Computed values

Formula  System  Functional  Remark  Core-level Ir 4f7/2 binding energy (from the Fermi level, calibrated to one measured line) [eV]  Core-level Ir 4f7/2 binding-energy shift (relative to the substrate's own line) [eV]
bare Ir(111)  surface Ir atom (bonded to 9 Ir, and to O of the adsorbate; 0.1 Å above the adsorbate-free surface's top heavy atom) beside intact adsorbed EtCOOH, coverage 0.98 per nm²  PBEsol ΔSCF on r2SCAN+rVV10 geometries  its lab check passed, but had no case like this  60.71  -0.10